Computed values

| formula | space group | method | remark | V/N [Å³ per atom] |
|---|---|---|---|---|
| tetragonal Ag2 Se4 Si1 Sr1 | I-42m, #121 | HSE06 | - | 25 |
| monoclinic C2 Hg1 N2 Te2 | P21/c, #14 | r2SCAN+D3(BJ) | doubtful: it relaxed to a cell whose proportions differ from the given one's by over 8% | 26 |